DFT results

Within PBEsol, Zr2MnB4 [Immm, orthorhombic] is found to have a ΔH_mix relative to Zr3B4 (Immm) and Mn3B4 (Immm) of 232.7 meV atom⁻¹, a Poisson's ratio (Hill) of 0.243, a polycrystalline longitudinal sound velocity of 7.468 km/s, a transverse acoustic velocity vT in polycrystalline form of 4.353 km/s and a θD^el of 652.2 K.